First-principles data

## amorphous Al2O3 with 7.2 OH per nm², reaction [C8H11O2Si]* + Mo(CO)6 → [C8H11O2Si]Mo(CO)5* + CO at a full inhibitor layer of trimethoxy(phenyl)silane (bound by SiPh(OMe)3 + H* → SiC8H11O2* + CH4O; 1.8 per nm²), less one molecule per cell,, 1.11 nm² cell
r2SCAN+rVV10 results
remark: one patch of a glass that a learned potential made; the slab has a lower form
reacting Mo-O distance at the transition state: 2.82 Å
reacting Mo-C distance at the transition state: 2.81 Å

## bare TiN(100) slab, reaction [C2H3O2]* + Mo(CO)6 → [C2H3O2]Mo(CO)5* + CO at a full inhibitor layer of acetic acid (bound by AcOH → C2H3O2* + ½ H2; 5.6 per nm²), less one molecule per cell,, in-plane cell area 1.78 nm²
r2SCAN+rVV10 results
reacting Mo-O distance at the transition state: 3.12 Å
reacting Mo-C distance at the transition state: 3.93 Å